1. Ru(0001) slab with H adatoms in threefold fcc sites at full monolayer coverage, surface Ru atom (bonded to 2 H and 9 Ru; 0.1 Å below the adsorbate-free surface's top heavy atom) beside reacted NH (turned into NH2 (with H from the slab, on Ru)), coverage 0.99 per nm²: r2SCAN+rVV10 (remark: other products may be lower) length of the shortest ruthenium–hydrogen bond 1.89 Å, Ru-H bond length (max) 1.90 Å, minimum Ru–Ru bond length 2.53 Å, maximum bond distance r_max(Ru–Ru) 2.70 Å